## AuLaSrGe (space group F4̄3m, No. 216)
DFT-r2SCAN results
states at the Fermi level: 0.055 per eV per atom

## Zn₄PdRh₃ (space group I4/mmm, No. 139)
DFT-r2SCAN results
quadrupole coupling size (Zn): 2.15 MHz
highest NQR line (Zn): 0.577 MHz

## C₁₄H₁₅Cl₂N₃Zn (space group P1̄, No. 2)
r2SCAN+rVV10 results
field gradient Vzz (Zn): 3.86 ×10²¹ V/m²
field gradient's asymmetry (Zn): 0.97
quadrupole coupling size (Zn): 11.4 MHz
highest NQR line (Zn): 3.03 MHz

## Mg2Ag2Al (space group Immm)
DFT-r2SCAN results
field gradient Vzz (Al): 3.81 ×10²¹ V/m²
field gradient's asymmetry (Al): 0.48
quadrupole coupling size (Al): 13.5 MHz
highest NQR line (Al): 3.89 MHz

## La3Rh2 (space group R-3)
DFT-r2SCAN results
nearest neighbours (La–Rh): 2.90 Å

## TcCs₅O₄F₂ (space group Amm2, No. 38)
r2SCAN+rVV10 results
mean Bader charge (Cs): 0.86 e
mean Bader charge (Tc): 2.08 e
mean Bader charge (O): -1.15 e
mean Bader charge (F): -0.88 e

## Ag₃RhMg₆ (space group P2₁/m, No. 11)
DFT-r2SCAN results
states at the Fermi level per eV per atom of its element (Rh 4d): 0.45
states at the Fermi level per eV per atom of its element (Ag 4d): 0.028

## Ir₂MnHf (space group Pmmm, No. 47)
DFT-r2SCAN results
resistivity times mean free path along worst axis: 29.6 ×10⁻¹⁶ Ω m²

## PdMgLaGe₂ (space group I4̄m2, No. 119)
DFT-r2SCAN results
electrons per atom (filled shells, La 5d): 2.2
band centre from the Fermi level (filled shells, La 5d): -2.43 eV
electrons per atom (filled shells, La 4f): 0.2
band centre from the Fermi level (filled shells, La 4f): -1.80 eV
electrons per atom (filled shells, Pd 4d): 9.3
band centre from the Fermi level (filled shells, Pd 4d): -3.27 eV

## Sr3InCrO6 (space group R-3c)
r2SCAN+U results
electrons per atom (filled shells, O 2p): 5.2
band centre from the valence band top (filled shells, O 2p): -2.45 eV

## Tl2AgSbSe4 (space group C2), 121Sb Mössbauer spectrum
r2SCAN+rVV10 results
isomer shift against InSb (Sb): 0.86 mm/s
quadrupole coupling (Sb): -0.28 mm/s
field gradient Vzz (Sb): 0.64 ×10²¹ V/m²
field gradient's asymmetry (Sb): 0.57

## Pa₂MnSeS₄ (space group C2/m, No. 12)
DFT-r2SCAN results
largest spin moment within a sphere: 4.29 μB